formula, space group, method, result
Ga₂Ir₇La₃, "R3̄m, #166", DFT-r2SCAN, states at Fermi level with spin-orbit coupling 0.60 per eV per atom
Au₆BaGe₂, "P4/mmm, #123", DFT-r2SCAN, elastic constant (C11) 122 GPa; elastic constant (C12) 40.4 GPa; elastic constant (C13) 73.4 GPa; elastic constant (C33) 110 GPa; elastic constant (C44) 35.0 GPa; elastic constant (C66) 10.3 GPa